Computed values

DFT-r2SCAN predicts that Ca<sub>3</sub>Mg<sub>3</sub>InGa<sub>2</sub> [P-62m] has an avg. Bader charge (Ca) of 1.32 e, an avg. Bader charge (Mg) of 1.21 e, an avg. Bader charge (In) of -2.81 e and an avg. Bader charge (Ga) of -2.40 e. DFT-r2SCAN gives CaPdPtIn2 [P4/nmm] an avg. Bader charge (Ca) of 1.46 e, an avg. Bader charge (Pd) of -0.64 e, an avg. Bader charge (Pt) of -1.57 e and an avg. Bader charge (In) of 0.38 e.